DFT results

## Ag2ClBr (R-3m, rhombohedral), -1.5% isotropic strain within the (0001) plane
PET-OMat-S (machine-learned potential) results
energy relative to the unstrained cell: 1.384 meV/atom
mean in-plane stress, positive in tension: -0.621 GPa

## Mo2SSe3 (P-3m1, trigonal), -0.8% isotropic strain within the (0001) plane
PET-OMat-S+D3(BJ) (machine-learned potential) results
energy relative to the unstrained cell: 1.701 meV/atom
mean in-plane stress, positive in tension: -1.810 GPa

## InAlSb2 (P-4m2, tetragonal), -0.75% isotropic strain within the (001) plane
r2SCAN meta-GGA results
energy relative to the unstrained cell: 0.847 meV/atom
mean in-plane stress, positive in tension: -0.574 GPa

## PtPd2NiSi4 (Pm, monoclinic), +1% isotropic strain within the (010) plane
SevenNet-0 (machine-learned potential) results
energy relative to the unstrained cell: 0.656 meV/atom
mean in-plane stress, positive in tension: 0.735 GPa

## Si4C3Ge (Cm, monoclinic), [100] axis strained uniaxially by -1.5%
MACE-MPA-0 (machine-learned potential) results
energy relative to the unstrained cell: 1.833 meV/atom
uniaxial stress, positive in tension: -3.025 GPa

## RbNaH2O2 (Pm, monoclinic), biaxially strained by +3% in the (001) plane, cell otherwise fixed
SevenNet-0 (machine-learned potential) results
energy relative to the unstrained cell: 4.082 meV/atom
mean in-plane stress, positive in tension: 1.188 GPa

## cubic BaZrO3 (Pm-3m, cubic), +2.4% isotropic strain within the (110) plane
CHGNet 0.3.0 (machine-learned potential) results
energy relative to the unstrained cell: 13.30 meV/atom
mean in-plane stress, positive in tension: 5.565 GPa

## InAlP2 (P-4m2, tetragonal), -1% isotropic strain within the (001) plane
CHGNet 0.3.0+D3(BJ) (machine-learned potential) results
energy relative to the unstrained cell: 0.452 meV/atom
mean in-plane stress, positive in tension: -0.344 GPa

## Ti2NbN3 (C2/m, monoclinic), [010], [100] shear strain component = +1.2%
PET-MAD-S 1.6 (machine-learned potential) results
energy relative to the unstrained cell: 0.559 meV/atom
shear stress: 1.543 GPa

## Sn2GeSi (P-4m2, tetragonal), biaxially strained by +1% in the (001) plane, cell otherwise fixed
r²SCAN+rVV10 results
energy relative to the unstrained cell: 2.411 meV/atom
mean in-plane stress, positive in tension: 1.367 GPa

## w-BN (P63mc), -1% biaxial strain in the (10-10) plane
PET-OMAD-S (machine-learned potential) results
energy relative to the unstrained cell: 3.618 meV/atom
mean in-plane stress, positive in tension: -10.15 GPa

## MgCo3Ni3Sn6 (Cmm2, orthorhombic), biaxially strained by +1.6% in the (001) plane, cell otherwise fixed
PET-OMat-S (machine-learned potential) results
energy relative to the unstrained cell: 6.286 meV/atom
mean in-plane stress, positive in tension: 3.655 GPa

## HfPtS2Se2 (Pm), +4.5% shear strain between [010] and [100]
DFT-LDA results
energy relative to the unstrained cell: 1.783 meV/atom
shear stress: 0.618 GPa

## PtAu (P4/mmm, tetragonal), -0.5% isotropic strain within the (110) plane
EAM (force field) results
energy relative to the unstrained cell: 0.487 meV/atom
mean in-plane stress, positive in tension: -0.957 GPa

## Ti2Nb5 (C2/m, monoclinic), +2% isotropic strain within the (001) plane
MACE-MPA-0 (machine-learned potential) results
energy relative to the unstrained cell: 4.190 meV/atom
mean in-plane stress, positive in tension: 2.098 GPa

## Si2GeSn (P3m1, trigonal), [11-20] axis strained uniaxially by +2.25%
GFN1-xTB (tight binding) results
energy relative to the unstrained cell: 2.935 meV/atom
uniaxial stress, positive in tension: 1.643 GPa

## chalcopyrite AgAlSe2 (I-42d), +3% biaxial strain in the (110) plane
DFT (PBE) results
energy relative to the unstrained cell: 11.67 meV/atom
mean in-plane stress, positive in tension: 2.448 GPa

## Li5NCl2 (R-3m), -0.75% uniaxial strain along [1-100]
optB88-vdW results
energy relative to the unstrained cell: 0.207 meV/atom
uniaxial stress, positive in tension: -0.639 GPa

## InN, [0001] axis strained uniaxially by +3%
PET-OMat-S (machine-learned potential) results
energy relative to the unstrained cell: 7.382 meV/atom
uniaxial stress, positive in tension: 5.175 GPa

## GeSi4 (Cm, monoclinic), -0.5% isotropic strain within the (100) plane
Tersoff (force field) results
energy relative to the unstrained cell: 0.602 meV/atom
mean in-plane stress, positive in tension: -0.953 GPa

## In6AlAs4Sb3 (R3m), -2% biaxial strain in the (0001) plane
DFT (PBE) results
energy relative to the unstrained cell: 7.820 meV/atom
mean in-plane stress, positive in tension: -2.030 GPa

## Pb2TiNbO6 (P4/mmm), +4.5% shear strain between [100] and [001]
PET-OMat-S (machine-learned potential) results
energy relative to the unstrained cell: 5.470 meV/atom
shear stress: 2.944 GPa

## In3GaSbAs3 (R3m), -1% biaxial strain in the (0001) plane
DFT-LDA results
energy relative to the unstrained cell: 2.191 meV/atom
mean in-plane stress, positive in tension: -1.283 GPa

## Ca3In (Fm-3m, cubic), biaxially strained by +2% in the (001) plane, cell otherwise fixed
MACE-MPA-0 (machine-learned potential) results
energy relative to the unstrained cell: 3.326 meV/atom
mean in-plane stress, positive in tension: 0.782 GPa

## Pt4Si3Ge (Pm, monoclinic), -1.5% isotropic strain within the (001) plane
PET-OMAD-S (machine-learned potential) results
energy relative to the unstrained cell: 5.574 meV/atom
mean in-plane stress, positive in tension: -4.012 GPa

## Mg2GeSiN4 (Pc), +1.5% uniaxial strain along [100]
PET-OMat-S (machine-learned potential) results
energy relative to the unstrained cell: 2.074 meV/atom
uniaxial stress, positive in tension: 3.921 GPa

## WMo3O12 (Pm), +2.4% biaxial strain in the (001) plane
rVV10 results
energy relative to the unstrained cell: 9.916 meV/atom
mean in-plane stress, positive in tension: 4.870 GPa

## ZnHgS2 (P-4m2, tetragonal), [100] axis strained uniaxially by -0.75%
Stillinger-Weber (force field) results
energy relative to the unstrained cell: 0.327 meV/atom
uniaxial stress, positive in tension: -0.617 GPa

## MoSSe, two-dimensional crystal, in-plane strain: -1%, biaxial
Stillinger-Weber (force field) results
energy relative to the unstrained cell: 2.468 meV/atom
mean in-plane stress, positive in tension: -1.347 N/m

## Ga2AlP3 (Cc, monoclinic), +2.25% uniaxial deformation along [001], cell otherwise fixed
GFN1-xTB (tight binding) results
energy relative to the unstrained cell: 4.298 meV/atom
uniaxial stress, positive in tension: 2.727 GPa

## Zn2SSe (P3m1), -4.5% biaxial strain in the (0001) plane
MACE-MPA-0 (machine-learned potential) results
energy relative to the unstrained cell: 39.87 meV/atom
mean in-plane stress, positive in tension: -6.809 GPa

## Hf4ZrCN4 (Imm2, orthorhombic), -2.4% isotropic strain within the (001) plane
r2SCAN meta-GGA results
remark: doubtful
energy relative to the unstrained cell: 25.82 meV/atom